{"compound": "PdF4", "space_group": "Fdd2", "method": "r2SCAN meta-GGA", "formation energy relative to the convex hull [meV atom⁻¹]": 0.0, "cohesive energy [eV/atom]": 2.89, "density ρ [g/cm3]": 4.84}
{"compound": "Cs3Ba2UTe6", "space_group": "C2/m, no. 12", "method": "r²SCAN+rVV10 shifted to the HSE06 gap", "long-wavelength index of refraction": 2.40, "high-frequency dielectric constant ε_∞": 5.78, "n at 589 nm": 2.59, "zero-frequency electronic birefringence Δn(0)": 0.085, "double refraction for 589 nm light": 0.285, "direct absorption onset at α = 1 μm⁻¹ [eV]": 1.50}
{"compound": "AgPd(CO3)2", "space_group": "P-1", "method": "r2SCAN meta-GGA", "paramagnetic Curie–Weiss temperature [K]": 0.36}
{"compound": "Sr2CuF7", "space_group": "C2/c, no. 15", "method": "HSE06 hybrid DFT", "calculated min. direct gap [eV]": 2.93, "bandgap calculated with spin–orbit coupling (SOC) [eV]": 2.90}
{"compound": "Zr3RhIrIn3", "space_group": "P-6, no. 174", "method": "r2SCAN meta-GGA", "Zr–Ir nearest-neighbor distance [Å]": 2.77, "Zr–Rh nearest-neighbor distance [Å]": 2.79, "Rh–In nearest-neighbor distance [Å]": 2.93}
{"compound": "Pd4SnTe5", "space_group": "C2/m, no. 12", "method": "r²SCAN+rVV10", "density of states at the Fermi level [per eV per atom]": 0.44}
{"compound": "AgCu3S2", "space_group": "Ibam", "method": "r2SCAN meta-GGA", "average volume per atom [Å^3/atom]": 19.0}
{"compound": "NiPt3Ge2", "space_group": "Ibam, no. 72", "method": "r2SCAN meta-GGA", "3d orbital population per Ni atom (occupied states)": 8.9, "normalized first moment of the occupied Ni 3d projected density of states about E_F [eV]": -2.18, "5d orbital population per Pt atom (occupied states)": 9.0, "normalized first moment of the occupied Pt 5d projected density of states about E_F [eV]": -3.89, "4s orbital population per Ge atom (occupied states)": 1.4, "normalized first moment of the occupied Ge 4s projected density of states about E_F [eV]": -10.20}